Computed values

compound; symmetry; theory; V/N [Å^3/atom]
B1 F4 In1 S1; F-43m; GGA-PBE; 13.4